Q: What does r2SCAN meta-GGA give for beta-Ga2O3 (C2/m) containing 1.6×10²¹ tellurium atoms per cubic centimeter in place of 4.17% of its gallium atoms (ordered neutral dopants, site CN = 6 (O neighbors), undoped-host lattice (r2SCAN), site sym. m, w/o SOC) (remark: not checked against measurements; another form is close in energy, and other methods may prefer it)?
A: The mean energy of the second-lowest minority-spin Te p level in the conduction band (above the valence band edge) is 5.79 eV, the bottom of the second-lowest minority-spin Te p level in the conduction band (above the valence band edge) is 5.34 eV, the top of the second-lowest minority-spin Te p level in the conduction band (above the valence band edge) is 6.35 eV, the filling of the second-lowest minority-spin Te p level in the conduction band is 0.0 % and the share on Te of the second-lowest minority-spin Te p level in the conduction band is 34 %.